Compound, Case, Functional, Result
"second transition state in the aqueous cleavage of the Ga-O bond of Ga(OH)2(H2O)-OZn(OH)(H2O)2 (a cluster model of an oxide of In, Ga, Zn or Sn, such as IGZO or ITO) by F⁻", "3 further explicit waters, etchant at 1 mol/L, a path on which the metal first binds the new group; at this point: Ga-O breaks", B3LYP-D4/C-PCM, interatomic distance r(Ga-O) for the bond to the departing group 2.906 Å; magnitude of the imaginary frequency ν‡ 94 cm-1
the first transition state in the aqueous cleavage of the Ga-O bond of GaF2(H2O)-OGa(OH)2(H2O) (a cluster model of Ga2O3) by HF with H3O⁺, "3 further explicit waters, etchant at 1 mol/L, its parts already together, a path on which the metal first binds the new group; at this point: Ga-F forms and H transfer", B3LYP-D4/C-PCM, interatomic distance r(Ga-O) for the bond to the departing group 1.875 Å; magnitude of the imaginary frequency ν‡ 75 cm-1; Ga-F distance (forming bond) 2.733 Å; angle of the bond being formed to the leaving-group bond 69 deg
gaseous Ga(hfac), hfac: hexafluoroacetylacetonato, PBE0-D3(BJ), Ga-L bond length (L bound through O) 2.090 Å; intrinsic atomic orbital (IAO) charge of the central Ga atom 0.49 e; QTAIM atomic charge q(Ga) at the central atom 0.78 e
gaseous Ga(OH)⁺, "doublet, cation of: hydroxogallium", ωB97X-D3(BJ), r(Ga-O) 1.757 Å
second intermediate in the aqueous cleavage of the Ga-O bond of Ga(OH)2(H2O)-OGa(OH)2(H2O) (a cluster model of Ga2O3) by H2O2 (keeping its O-O bond), "3 further explicit waters, etchant at 1 mol/L, a path on which the metal first binds the new group; at this point: with the bond whole and a new group other than water on the metal", B3LYP-D4/C-PCM, interatomic distance r(Ga-O) for the bond to the departing group 1.909 Å
gaseous Ga(OEt), -, PBE0-D3(BJ), Ga-L bond length (L bound through O) 1.790 Å; intrinsic atomic orbital (IAO) charge of the central Ga atom 0.42 e; QTAIM atomic charge q(Ga) at the central atom 0.68 e
the second transition state in the aqueous cleavage of the Ga-O bond of Ga(OH)2(H2O)-OGa(OH)2(H2O) (a cluster model of Ga2O3) by HF, "3 further explicit waters, etchant at 1 mol/L, a path on which the metal first binds the new group; at this point: Ga-O breaks", B3LYP-D4/C-PCM, interatomic distance r(Ga-O) for the bond to the departing group 2.743 Å; magnitude of the imaginary frequency ν‡ 87 cm-1
first intermediate on the reaction path for Ga–O cleavage by HF2⁻(aq) in Ga2O3 modeled as the Ga(OH)2(H2O)-OGa(OH)2(H2O) cluster, "3 further explicit waters, etchant at 1 mol/L, a path on which the metal first binds the new group; at this point: with the bond whole and a new group other than water on the metal", B3LYP-D4/C-PCM, interatomic distance r(Ga-O) for the bond to the departing group 1.889 Å; Ga-F bond length (entering group) 1.827 Å; entering group–reaction centre–leaving group bond angle 105 deg
second transition state in the aqueous cleavage of the Ga-O bond of Ga(OH)2(H2O)-OSi(OH)3 (a cluster model of a silicate of Ga) by HF with H3O⁺, "3 further explicit waters, etchant at 1 mol/L, its parts already together, a path on which the metal first binds the new group; at this point: H transfer", B3LYP-D4/C-PCM, interatomic distance r(Ga-O) for the bond to the departing group 2.002 Å; magnitude of the imaginary frequency ν‡ 457 cm-1
transition state in the aqueous cleavage of the Ga-O bond of Ga(OH)2(H2O)-OGa(OH)2(H2O) (a cluster model of Ga2O3) by acid hydrolysis with H3O⁺, "3 further explicit waters, etchant at 1 mol/L, hydrolysis; at this point: Ga-O breaks", B3LYP-D4/C-PCM, interatomic distance r(Ga-O) for the bond to the departing group 2.870 Å; magnitude of the imaginary frequency ν‡ 64 cm-1
"second transition state in the aqueous cleavage of the Ga-O bond of Ga(OH)2(H2O)-OSn(OH)3 (a cluster model of an oxide of In, Ga, Zn or Sn, such as IGZO or ITO) by HF", "3 further explicit waters, etchant at 1 mol/L, a path on which the metal first binds the new group; at this point: Ga-O breaks", B3LYP-D4/C-PCM, interatomic distance r(Ga-O) for the bond to the departing group 2.747 Å; magnitude of the imaginary frequency ν‡ 70 cm-1
second transition state of F⁻ attack on the Ga2O3 model cluster Ga(OH)F(H2O)-OGa(OH)2(H2O) in aqueous solution (Ga–O cleavage pathway), "3 further explicit waters, etchant at 1 mol/L, a path on which the metal first binds the new group; at this point: Ga-O breaks", B3LYP-D4/C-PCM, interatomic distance r(Ga-O) for the bond to the departing group 2.748 Å; magnitude of the imaginary frequency ν‡ 49 cm-1